Computed values

| Formula | Symmetry | Theory | Result |
|---|---|---|---|
| Mn4Pd2Cu2N | I4/mmm | r²SCAN | largest atomic moment 3.51 μB; magnetisation 0.06 T; size of the spin polarisation at Fermi level 4 %; lead of parallel spins over the best other order -118 meV per magnetic atom |
| Y₂Sr₃Sb₄ | R3 | r²SCAN | volume 33.4 Å³ per atom |
| LaNbV2Se5 | Cmcm | r2SCAN+rVV10 | net magnetic moment 0.00 μB per atom |
| Co₃Si | Cmcm | PBEsol | formation energy -0.39 eV per atom |